## NaOH (space group Pbcm, no. 57), Li_Na, site fraction 1/8
revPBE results
remark: doubtful: it includes the strain energy of another functional's geometry
substitutional energy: -0.37 eV